First-principles data

RPBE on r2SCAN geometries predicts that Ga in an interstitial position (Ga_i) in WSi2 in I4/mmm (remark: not checked against measurements; may not be converged with the cell's size; a lower, disordered structure isn't counted; it pushes an atom of Si off its site) has a Ga defect formation energy (reference: elemental bulk Ga) of 6.22 eV.
r2SCAN on r2SCAN+rVV10 geometries gives one He atom in silicon-rich hydrogenated amorphous silicon nitride (SiN:H) with 13% H (modelled as Si52N56H16) (at one cell's lowest site, centred 2.48 Å from the nearest atom of the undisturbed glass, closest contact He to H 2.51 Å) (remark: not checked against measurements; the glass is a bond-switching model) a solution energy (relative to the free gas, negative if bound) of 0.02 eV.
HSE06 on r2SCAN geometries gives an extra La atom in amorphous CaMgSi2O6 (charge +3, Fermi level at mid-gap, mean over cells' lowest sites) (remark: not checked against measurements; a learned potential made the glass) an incorporation energy relative to an isolated La atom of -8.73 eV.
HSE06 on r2SCAN geometries gives an extra Ir atom in organosilicate glass (SiCOH), CH2 bridge fraction 25% (defect charge 0, energetically preferred site of each cell, arithmetic mean over cells) (remark: not checked against measurements; the glass is a bond-switching model) an incorporation energy relative to an isolated Ir atom of -2.82 eV.
HSE06 on r2SCAN geometries predicts that H-free amorphous silicon oxycarbide (9% C) with one extra Ag atom (q = -1 e, Fermi level in mid-gap, arithmetic mean over the global-minimum sites of the cells) (remark: not checked against measurements; the glass is a bond-switching model) has an incorporation energy relative to an isolated Ag atom of 0.57 eV.
PBEsol on rescaled r2SCAN geometries gives one Cl atom captured by the Hf monovacancy in HfB2 in P6/mmm (Cl coordination: 4 B + 2 Hf, vacancy E_f included, Cl ref.: HCl with H2 evolved, Hf ref.: pure element) (remark: not checked against measurements) a solution energy without ZPE correction of 10.05 eV and a solution energy E_sol with r²SCAN ZPE of 10.06 eV.
r2SCAN+rVV10 predicts that one Ar atom in SnO2 (amorphous) (min.-energy site, 1 cell, d(center–nearest atom) = 2.71 Å in pristine glass, min. contact d(Ar···O) = 2.81 Å) (remark: not checked against measurements; a learned potential made the glass) has a solution energy (relative to the free gas, negative if bound) of 0.08 eV and a solution-energy zero-point correction ΔE_ZPE of 0.02 eV.
DD-PBE0 on r2SCAN geometries gives interstitially incorporated La in amorphous Y2Si2O7 (q = +1 e, Fermi level in mid-gap, arithmetic mean over the global-minimum sites of the cells) (remark: not checked against measurements; a learned potential made the glass) an incorporation energy relative to an isolated La atom of -6.64 eV.
RPBE on r2SCAN geometries gives Re in an interstitial position (Re_i) in TiN in Fm-3m (remark: not checked against measurements) a Re defect formation energy (reference: elemental bulk Re) of 10.33 eV.
r2SCAN predicts that substitutional Bi on the C site (Bi_C) in Ti3SiC2 in P63/mmc (remark: not checked against measurements) has a defect formation energy of dissolved Bi, carbon chemical potential from diamond, Bi from its bulk of 8.59 eV.
optB86b-vdW on r2SCAN geometries gives substitutional Si on the Al site (Si_Al) in NbAl3 in I4/mmm (lowest-energy inequivalent site) (remark: not checked against measurements) a heat of solution of silicon (references: bulk Si and bulk Al) of 0.20 eV.
PBEsol on rescaled r2SCAN geometries predicts that one B atom captured by the N monovacancy in Ta2N in P-31m (most stable of the inequivalent N sites, B next to 6 Ta, N vacancy formation counted, references α-rhombohedral B and pure N) (remark: not checked against measurements) has a solution energy without ZPE correction of 1.56 eV.
r2SCAN predicts that substitutional Bi on the Pt site (Bi_Pt) in PtAl2 in Fm-3m (Δμi ≤ 0 and vacancy E_f ≥ 0 as the only bounds on the rich limits, no limits from other compounds) (remark: not checked against measurements) has a heat of solution of bulk bismuth at the Pt-rich limit of 3.33 eV and a heat of solution of bulk bismuth at the Al-rich limit of 0.44 eV.
DD-PBE0 on r2SCAN geometries predicts that interstitially incorporated Ga in amorphous TiO2 (q = +3 e, Fermi level in mid-gap, arithmetic mean over the global-minimum sites of the cells) (remark: not checked against measurements; a learned potential made the glass) has an incorporation energy relative to an isolated Ga atom of -6.36 eV.
r2SCAN gives Cd in an interstitial position (Cd_i) in Ta2AlC in P63/mmc (remark: not checked against measurements; it pushes an atom of Al off its site) a Cd defect formation energy (reference: elemental bulk Cd) of 3.18 eV.
r2SCAN+rVV10 on rescaled r2SCAN geometries predicts that one C atom captured by the O monovacancy in RuO2 in P42/mnm (C coordinated by 3 Ru, vacancy formation energy included, C from CH4 releasing H2, removed O referenced to elemental O) (remark: not checked against measurements; run without spin, though r2SCAN would give the crystal moments) has a solution energy without ZPE correction of 5.27 eV and a solution energy E_sol with r²SCAN ZPE of 4.70 eV.
r2SCAN+rVV10 predicts that one Xe atom in amorphous SiO2 of ordinary density, built by bond switching (at one cell's lowest site, centred 3.67 Å from the nearest atom of the undisturbed glass, closest contact Xe to O 3.69 Å) (remark: not checked against measurements; the glass is a bond-switching model) has a solution energy (relative to the free gas, negative if bound) of -0.39 eV and a solution-energy zero-point correction ΔE_ZPE of 0.00 eV.
r2SCAN gives Ni on Sc's site in ScAl in Pm-3m (remark: not checked against measurements; may not be converged with the cell's size) a heat of solution of nickel (references: bulk Ni and bulk Sc) of 0.40 eV.
r2SCAN gives substitutional Nb on the Ta site (Nb_Ta) in Ta2C in P-3m1 (Δμi ≤ 0 and vacancy E_f ≥ 0 as the only bounds on the rich limits, no limits from other compounds) (remark: not checked against measurements) a heat of solution of bulk niobium at the Ta-rich limit of 0.16 eV and a heat of solution of bulk niobium at the C-rich limit of -0.93 eV.
RPBE on rescaled r2SCAN geometries gives one B atom captured by the Zr monovacancy in ZrN in Fm-3m (B coordinated by 3 N, vacancy formation energy included, B from B2H6 releasing H2, removed Zr referenced to elemental Zr) (remark: not checked against measurements) a solution energy without ZPE correction of 4.47 eV and a solution energy E_sol with r²SCAN ZPE of 4.17 eV.
PBE0-D3(BJ) on r2SCAN+rVV10 geometries predicts that one Ar atom in WO3 (amorphous) (min.-energy site, 1 cell, d(center–nearest atom) = 3.15 Å in pristine glass, min. contact d(Ar···O) = 3.19 Å) (remark: not checked against measurements; a learned potential made the glass; its cells are open ones, with large voids) has a solution energy (relative to the free gas, negative if bound) of -0.24 eV.
RPBE on r2SCAN geometries predicts that substitutional Zr on the Al site (Zr_Al) in Al3Sc in Pm-3m (remark: not checked against measurements) has a heat of solution of zirconium (references: bulk Zr and bulk Al) of 0.98 eV.
PBEsol on r2SCAN geometries gives Al on N's site in TaN in P-62m (rich limits set by the pure elements or spontaneous vacancies, ignoring other compounds) (remark: not checked against measurements; may not be converged with the cell's size) a heat of solution of bulk aluminum at the Ta-rich limit of 6.32 eV and a heat of solution of bulk aluminum at the N-rich limit of 9.01 eV.
PBEsol on r2SCAN geometries gives Mo on Ni's site in Ni2Al3 in P-3m1 (rich limits set by the pure elements or spontaneous vacancies, ignoring other compounds) (remark: not checked against measurements) a heat of solution of bulk molybdenum at the Ni-rich limit of 3.24 eV and a heat of solution of bulk molybdenum at the Al-rich limit of 1.68 eV.
r2SCAN gives interstitial Ge in TiSi2 in Cmcm (remark: not checked against measurements; it pushes an atom of Si off its site) a Ge defect formation energy (reference: elemental bulk Ge) of 4.79 eV.
r2SCAN predicts that substitutional Mn on the Al site (Mn_Al) in AuAl2 in Fm-3m (remark: not checked against measurements) has a heat of solution of manganese (references: bulk Mn and bulk Al) of 0.61 eV.
r2SCAN predicts that substitutional Rh on the C site (Rh_C) in NbC in Fm-3m (Δμi ≤ 0 and vacancy E_f ≥ 0 as the only bounds on the rich limits, no limits from other compounds) (remark: not checked against measurements) has a heat of solution of bulk rhodium at the Nb-rich limit of 3.27 eV and a heat of solution of bulk rhodium at the C-rich limit of 3.33 eV.
RPBE on r2SCAN geometries gives substitutional Zn on the N site (Zn_N) in V2N in P-31m (lowest-energy inequivalent site) (remark: not checked against measurements) a defect formation energy of dissolved Zn, chemical potentials set by bulk Zn and N2 of 6.41 eV.
RPBE on r2SCAN geometries gives interstitial Na in ZrB2 in P6/mmm (remark: not checked against measurements; may not be converged with the cell's size) a Na defect formation energy (reference: elemental bulk Na) of 11.70 eV.
HSE06 on r2SCAN geometries predicts that interstitially incorporated La in amorphous Na2Si2O5 (q = +1 e, Fermi level in mid-gap, arithmetic mean over the global-minimum sites of the cells) (remark: not checked against measurements; a learned potential made the glass) has an incorporation energy relative to an isolated La atom of -6.61 eV.
r2SCAN gives interstitially incorporated Pd in amorphous HfO2 (q = -1 e, Fermi level in mid-gap, arithmetic mean over the global-minimum sites of the cells) (remark: not checked against measurements; a learned potential made the glass; an electronic state is unsure; the glass settled further in some cells) a solution energy with respect to elemental bulk Pd of 3.11 eV and an incorporation energy relative to an isolated Pd atom of -0.98 eV.
DD-PBE0 on r2SCAN geometries gives an extra Pt atom in amorphous Si3N4 (charge +1, Fermi level at mid-gap, mean over cells' lowest sites) (remark: not checked against measurements; a learned potential made the glass; the guest binds to a flaw of the glass in some cells) an incorporation energy relative to an isolated Pt atom of -2.68 eV.